DFT results

According to r2SCAN+rVV10, a single Mo adatom at an A step (with a square microfacet) of Au(111) (remark: the adatom is metastable, as it's lower once it enters or rearranges the surface) has a nearest-neighbour distance to Au at the foot of the step of 2.73 Å, a Bader charge at the step's foot of 0.85 e and a magnitude of the Hirshfeld-partitioned spin moment at the step foot of 3.65 μ_B.